- bare Ru(0001), tetrakis(dimethylamido)hafnium adsorbed on a full inhibitor layer of diethyl disulfide (bound by Et2S2 → 2 C2H5S*; 2.5 per nm²), less one molecule per cell,, 1.57 nm² cell, gas at 10 Pa: transition-state theory on r2SCAN+rVV10 (remark: not checked against measurements; with estimated vibrations) base-10 logarithm of the equilibrium fractional coverage of the intact adsorbate at 250 °C, without reactions -4.9
- hydroxylated monoclinic ZrO₂(1̄11) facet bearing 4.5 bridging OH groups per square nanometer, bis(acetylacetonato)dicarbonylruthenium adsorbed, in-plane cell area 1.33 nm²: transition-state theory on ωB97M-V//r2SCAN+rVV10 (remark: not checked against measurements; crowded by its periodic images; includes a rearrangement of the surface; the adsorbed molecule has a nearly broken bond) activation energy for molecular desorption from the Arrhenius equation at 250 °C 2.17 eV, base-10 logarithm of the rate constant for desorption of the intact molecule in s⁻¹ at 150 °C -4.4, base-10 logarithm of the rate constant for desorption of the intact molecule in s⁻¹ at 250 °C 0.6, base-10 logarithm of the rate constant for desorption of the intact molecule in s⁻¹ at 350 °C 3.9, base-10 logarithm of the rate constant for desorption of the intact molecule in s⁻¹ at 450 °C 6.3